Formula	Space group	Case	Functional	Remark	Result
non-crystalline InGaZnO4	-	In atom (bonded to 5 O; to 6 O without the defect; 2.27 Å from the defect) at an O vacancy (charge 0; the missing O was bonded to 3 In and 1 Ga; nearest metals In at 1.7 Å, In at 2.2 Å, Ga at 2.2 Å, In at 2.3 Å and Ga at 3.5 Å)	LAK on r2SCAN geometries	such values missed their lab check, which had only other elements; a learned potential made the glass; it may ionize in a larger cell	nuclear quadrupole interaction constant C_Q(¹¹⁵In) -150 MHz
OH-terminated α-cristobalite SiO2(101), 4.9 single SiOH/nm²	-	reaction O-AlEt2* + NH3 → O-AlEt(NH2)* + C2H6 (co-reactant's ligand exchange; following O-H* + AlEt3 → O-AlEt2* + C2H6; the grafted Al is bonded to one O and one OH of the surface), surface supercell of 1.63 nm²	transition-state theory on ωB97M-V//r2SCAN+rVV10 with a CCSD(T) cluster correction	r2SCAN+rVV10 missed its lab check on barriers	lg(r/s⁻¹) per free surface site, gas → TS, 1 Torr, 200 °C 2.4; lg(r/s⁻¹) per free surface site, gas → TS, 1 Torr, 300 °C 2.3; lg(r/s⁻¹) per free surface site, gas → TS, 1 Torr, 400 °C 2.3; log10 of the surface reaction rate constant in s⁻¹, starting from the adsorbed state, at 100 °C 0.7; log10 of the surface reaction rate constant in s⁻¹, starting from the adsorbed state, at 200 °C 3.2; log10 of the surface reaction rate constant in s⁻¹, starting from the adsorbed state, at 300 °C 4.8
one Ir atom adsorbed on a freestanding 1H-MoS2 monolayer bearing one upper-surface V_S, at 4% biaxial tension	-	-	rev-vdW-DF2 on r2SCAN+rVV10 geometries	the same calculation in r2SCAN+rVV10 missed its lab check	−ΔE_ads at the most stable site, relative to the free atom 6.17 eV; transition-state energy for penetration relative to the free atom -3.73 eV; relative energy of the deepest site (zero: adatom on pristine sheet) -2.43 eV; transition-state energy for passing through the sheet, relative to an adatom on the pristine sheet 0.00 eV
clean (0001) surface of ruthenium	-	reaction [C4H7O]* + Hf(OtBu)4 → OtBu* + [C4H7O]Hf(OtBu)3* (Hf(OtBu)4 = tetrakis(tert-butoxo)hafnium) at a full inhibitor layer of butanal (bound by butanal → C4H7O* + ½ H2; 3.8 per nm²), supercell area 1.57 nm², p_gas = 10 Pa	transition-state theory on optB88-vdW//r2SCAN+rVV10	not checked against measurements; from a constrained structure, not a true saddle; with estimated vibrations	common logarithm of the forward reaction rate coefficient (per second, from the adsorbed state) at 250 °C -21.3
gas-phase dissociative electron attachment e⁻ + IrMe(CO)2 → Ir(CO)2 + CH3⁻	-	-	B2GP-PLYP-D3(BJ)//ωB97X-D3(BJ)	not checked against measurements	E_th (thermochemical, 0 K) 2.44 eV
diamond-cubic Ge	Fd-3m	Cr on Ge's site, charge -1, 3 unpaired electrons, no free-carrier scattering, 1e20 defects/cm³	PBEsol (partly with r2SCAN force constants) + T-matrix and Boltzmann transport	the same calculation in r2SCAN missed its lab check on dopants that give free carriers; leaves out scattering by the defect's spin or reorientation; from a small supercell, whose images affect the defect strongly; the host's gap nearly or wholly closes in this functional	phonon thermal conductivity at 300 K with the defect's mass mismatch but unchanged force constants 48.8 W/(m·K); κ_L (300 K, defect IFC perturbation only) 19.6 W/(m·K)
reaction Sc(Cp)* → Sc(cyclo[CCHCHCHCH])* + H* on Al/Sc-terminated Al3Sc(111)	-	-	harmonic transition-state theory on optB88-vdW//rev-vdW-DF2	the same calculation in rev-vdW-DF2 missed its lab check on barriers	log10 of the rate constant of the forward reaction in s⁻¹ at 200 °C 1.8; log10 of the rate constant of the forward reaction in s⁻¹ at 300 °C 3.7; log10 of the rate constant of the forward reaction in s⁻¹ at 400 °C 5.1; log10 of the reverse reaction rate per site in s⁻¹ at unit coverages and 300 °C 4.7
Mo ad-cluster of 6 atoms on W(110)	-	lowest-energy non-flat-lying structure	r2SCAN+rVV10	-	minimum Mo–Mo distance within the cluster 2.32 Å; nearest-neighbour distance to surface W 2.47 Å; cluster charge by Bader (QTAIM) partitioning 0.00 e; net spin magnetisation of the cluster by Hirshfeld partitioning 0.0 μ_B; adhesion energy relative to the free cluster frozen in its supported geometry (positive = bound) 20.74 eV
gaseous RuO2Cl2	-	name: dichlorodioxoruthenium	binary-encounter-Bethe (BEB) theory on Hartree-Fock orbitals with an ωB97M-V threshold	not checked against measurements; its ionization threshold is unsure; Hartree-Fock's electronic state may differ from DFT's	electron-impact total ionization cross section (TICS) at 12 eV 0.284 Å²; electron-impact total ionization cross section (TICS) at 15 eV 1.22 Å²; electron-impact total ionization cross section (TICS) at 20 eV 3.67 Å²; electron-impact total ionization cross section (TICS) at 30 eV 7.57 Å²; electron-impact total ionization cross section (TICS) at 50 eV 11.1 Å²; electron-impact total ionization cross section (TICS) at 70 eV 12.1 Å²
an O vacancy in a stack of amorphous Al2O3 between W(110) electrodes with 6.2 more O per nm²	-	5.4 Å from the electrode's outer plane at interface 1, in the amorphous Al2O3, at a site bonded to 4 Al, 8.8×10¹³ per cm²	LAK	one site in one model	q at E_F of the electrode 2 e
Ba1 In2 Ir1	No. 63	r2SCAN-relaxed structure, a < c < b	PBEsol	-	ballistic-limit conductance per cross-sectional area, current crossing the (001) plane 0.378 ×10¹⁵ S/m²; ballistic-limit conductance per cross-sectional area, current crossing the (100) plane 0.427 ×10¹⁵ S/m²; ballistic-limit conductance per cross-sectional area, current crossing the (010) plane 0.262 ×10¹⁵ S/m²; ballistic-limit conductance per cross-sectional area, current crossing the (110) plane 0.413 ×10¹⁵ S/m²; ballistic-limit conductance per cross-sectional area, current crossing the (101) plane 0.416 ×10¹⁵ S/m²; ballistic-limit conductance per cross-sectional area, current crossing the (011) plane 0.365 ×10¹⁵ S/m²
a free-standing (101) film of 8 cation layers cut from polar orthorhombic (Pca21) HfO2	-	polar axis c, 1×2 cell, with 3 × (OH⁻ added on the positive face and H⁺ added on the negative face) per 73 Å² cell	r2SCAN+rVV10	not checked against measurements	effective CN in cation plane 1, counted from the surface toward which the polarization points 5.4; effective CN in cation plane 2, counted from the surface toward which the polarization points 6.8; effective CN in cation plane 3, counted from the surface toward which the polarization points 7.1; effective CN in cation plane 4, counted from the surface toward which the polarization points 6.7; effective CN in cation plane 5, counted from the surface toward which the polarization points 6.7; effective CN in cation plane 6, counted from the surface toward which the polarization points 6.7
pristine (110) facet of Mo	-	ordered monolayer of the thiol C10H5F17S (R-SH → RS* + ½ H2, R = 1H,1H,2H,2H-perfluorodecyl), molecular coverage 3.58 nm⁻², 1 per periodic cell	r2SCAN+rVV10 on rev-vdW-DF2 geometries	not checked against measurements	monolayer formation energy per molecule from the uncoated substrate and the vapor (negative values favorable) -3.38 eV; work function of the bare surface 4.76 eV
organosilicate glass (SiCOH) with 25% of the bridging O atoms replaced by CH2 (Si32C16O48H32 supercell)	-	one H2 molecule, passing through a ring of 8 Si, 2 C and 6 O at one cell's bottleneck, centered 1.54 Å from the nearest atom of the glass before gas insertion, closest approach H to H 2.17 Å	transition-state theory on r2SCAN+rVV10	not checked against measurements; the glass is a bond-switching model; the top is approximate, as no saddle converged; uncertain by an order of magnitude or more; a real film may be far more permeable	log10 of that cell's dilute-gas permeability in mol/(m s Pa) at 25 °C -17.6; log10 of that cell's dilute-gas permeability in mol/(m s Pa) at 200 °C -15.6; log10 of that cell's dilute-gas permeability in mol/(m s Pa) at 400 °C -14.6
HfZrO4	Pc	vacancy of O next to a vacancy of O, polar orthorhombic phase, Hf and Zr in alternate (001) planes, charge 0, on the O site with 2 Hf at 2.12 to 2.24 Å and 2 Zr at 2.15 to 2.26 Å, atom: Hf with 5 O at 2.07 to 2.18 Å, 2.1 Å from the defect	r2SCAN ΔSCF	such values missed their lab check, which had only other elements; the frozen core may make Hf's shifts 10 to 20% too large	ΔBE(Hf 4f) vs. defect-free bulk -0.92 eV; Hf 4f initial-state CLS vs. defect-free bulk -0.30 eV; final-state term of the Hf 4f CLS (referenced to the defect-free bulk) -0.62 eV
gallium nitride	-	sodium on the gallium site (NaGa), charge 0, spin 1, about Cs symmetry, nucleus: Na with 4 N at 2.18 to 2.25 Å, part of the defect, 2.25 Å from the atom with the most spin	r2SCAN on HSE06 geometries	-	²³Na quadrupolar coupling constant C_Q -4.76 MHz; Voronoi spin population of the atom 0.043 electrons
La-doped wurtzite AlN with La on 8.33% of cation sites, confined to alternate (0001) planes	-	no applied stress, Al44La4N48 supercell, polarization reversed uniformly by way of the layered hexagonal phase	PBEsol	the same calculation in r2SCAN+rVV10 missed its lab check; real films switch at far lower fields	intrinsic switching field from the maximum slope of the energy path, forward 38.0 MV/cm; ideal coercive field from the steepest point of the switching energy profile, backward 38.7 MV/cm
isolated neutral Cr–Ta diatomic system	-	lowest-energy state found, with respect to the isolated atoms	scalar-relativistic Hartree-Fock	not checked against measurements	pair potential V(r) at r = 0.7 Å 657.6 eV; pair potential V(r) at r = 0.8 Å 370.4 eV; pair potential V(r) at r = 0.9 Å 214.1 eV
reaction TiCpCl3* → Ti(cyclo[CCHCHCHCH])Cl3* + H* on Si-terminated C54-TiSi2(111) precovered with 7.3 CH3 per nm²	-	A = 1.36 nm²	rev-vdW-DF2	this method missed its lab check on clean surfaces' barriers; the surface itself rearranges; the layer rearranges into a lower form than its reference; counts from the reactant's rearranged layer; the top may be too high, as its layer is in a higher form than the reactant's; may include a further rebuilding of the surface	E_TS − E_IS, with the adsorbed reactant as initial state 2.25 eV
gas-phase reaction SiMe3(OMe) → SiMe3 + OMe	-	-	ωB97M(2)//PBE0-D3(BJ)	not checked against measurements	BDE_298 493.7 kJ/mol
AbbA BcA-stacked parallel SnSe2-on-GaSe heterobilayer	-	stacking order: bottom → top, anions: uppercase, in-plane lattices: strained to match	rev-vdW-DF2	not checked against measurements	E_VBM − E_vac (top side) -5.921 eV; CBM vs. vacuum (top surface) -5.421 eV
reactant complex for WCl5 + Si(OOH)(OSiH3)3 → W(OOSi(OSiH3)3)Cl4 + HCl in the gas phase	-	doublet; second reactant: a molecular model of a hydroperoxide; surface modeled: silica	ωB97X-D3(BJ)	-	r(H–Cl) for the bond made in the reaction 2.18 Å; MBO of the H–Cl bond that forms in the reaction 0.10
wurtzite AlN	P63mc	Si on N's site, charge +2, spin 3/2, about C3v symmetry, nucleus: Al with 4 N at 1.86 to 1.90 Å, 4.9 Å from the atom with the most spin, mean of 6 alike	r2SCAN on HSE06 geometries	the isotropic part lacks core polarization	a_iso(²⁷Al) 2.78 MHz; b(²⁷Al) = (A_∥ − A_iso)/2 0.61 MHz
AlN (wurtzite), Ca content 4.17% and Hf content 4.17% of cation sites	-	stress-free, one Al44Ca2Hf2N48 SQS, homogeneous ferroelectric reversal along the path through the layered-hexagonal nonpolar reference	PBEsol	not checked against measurements	ferroelectric switching barrier 168.2 meV per formula unit; energy of the switched state relative to the initial state, with the dopant sites unchanged 6.3 meV per formula unit; half the switched polarization along c 127.5 μC/cm2
gas-phase dissociation MoOCl(NMe2)⁻ → MoOCl + NMe2⁻	-	-	ωB97M-V//ωB97X-D3(BJ)	not checked against measurements	D(0 K) 4.29 eV
gaseous AlH3(thf)	-	name: trihydrido(tetrahydrofuran)aluminium	r2SCAN-D4//ωB97X-D3(BJ)	not checked against measurements; the ion is at best metastable; a dipole-bound anion wouldn't show in this basis	electron affinity (adiabatic, anion in loosely held pieces) -0.27 eV
a vacancy of Ta in amorphous Ta4N5	-	mean over sites	RPBE on r2SCAN geometries	not checked against measurements; a learned potential made the glass; sites were chosen for an easy hop of the host's atom	formation energy referenced to bulk Ta 1.57 eV
reaction Ta(N(CH3)2)3(NH2)* → Ta(N(CH3)2)3(NH)* + H* on N-terminated ε-TaN(10-11)	-	-	rev-vdW-DF2	this method missed its lab check	E_TS − E_IS, with the adsorbed reactant as initial state 0.85 eV
PtSi	Pnma	(201) surface, outer planes as cut: Si/Si/Pt/PtSi at depths of 0.0/0.3/0.6/0.9 Å, axes: 5.7 × 3.6 × 6.0 Å	RPBE//rev-vdW-DF2	not checked against measurements	surface energy per unit area (at mid-range chemical potentials) 1.4 J m-2
c-indium oxide	-	complex of a native oxygen interstitial and a native oxygen interstitial (O_i–O_i), charge -2, atom: O with 4 In at 2.13 to 2.16 Å and 6 O at 2.55 to 2.64 Å, part of the defect	HSE06 ΔSCF on r2SCAN geometries	such values missed their lab check	ΔBE(O 1s) vs. defect-free bulk -1.99 eV
gas-phase reaction Zr(GeH3)(NMe2)3 → Zr(NMe2)3 + GeH3	-	-	PBE0-D3(BJ)	-	Zr-L bond length in the reactant (L = leaving ligand, bound through Ge) 2.786 Å; total Wiberg-Mayer bond index to the leaving ligand 0.75; relaxed force constant of the cleaved bond, before cleavage 96 N/m; Σq_Bader over the atoms of the leaving ligand, reactant state -0.57 e; electronic bond dissociation energy without fragment relaxation 304 kJ/mol
LuRuB4	Pbam	r2SCAN structure, axes c < a < b	r2SCAN + spin-orbit coupling + Boltzmann transport with a constant mean free path	the same calculation in r2SCAN missed its lab check	n_H(295 K) from the magnitude of the mean Hall coefficient 1.02 ×10²² cm⁻³; Hall mobility per nanometre of carrier mean free path (T = 295 K) 2.04 cm² V⁻¹ s⁻¹